{"formula": "Al7As2P3Sb2", "sg": "P1", "xc": "PBE+D3", "remark": "doubtful: it includes the strain energy of another functional's geometry", "formation energy [eV/atom]": -0.4}
{"formula": "GaO3Y", "sg": "R-3c", "xc": "PW91", "formation energy [eV/atom]": -2.7}
{"formula": "AlCu", "sg": "R-3m", "xc": "LDA", "remark": "doubtful: it includes the strain energy of another functional's geometry", "formation energy [eV/atom]": -0.1, "expt.": "AlCu (C2/m): formation enthalpy = -9.8 kcal/mol (298 K)"}
{"formula": "BiGe2SbTe5", "sg": "Cm", "xc": "PBEsol", "formation energy [eV/atom]": -0.1}
{"formula": "Pb2SSe", "sg": "Cm", "xc": "r2SCAN", "formation energy [eV/atom]": -0.6}
{"formula": "O2Ti", "sg": "Pnma", "xc": "PBE", "formation energy [eV/atom]": -3.0, "expt.": "O2Ti (phase not stated): formation enthalpy = -938.7 kJ/mol (298 K)"}
{"formula": "AuInNiSn", "sg": "P3m1", "xc": "PET-OMat-S (machine-learned potential)", "formation energy [eV/atom]": -0.2}
{"formula": "zinc-blende AlN", "xc": "r2SCAN", "formation energy [eV/atom]": -1.6, "expt.": "AlN (P63mc): formation enthalpy = -76.1 kcal/mol, or -1.65 eV/atom (298 K, dissociation pressure)"}